Crystal; Method; Largest lasting moment of a d shell in the paramagnet [μB]; Largest instantaneous moment of a d shell [μB]
XA-type GaCoMn2; PBEsol+DMFT; 2.585; 2.983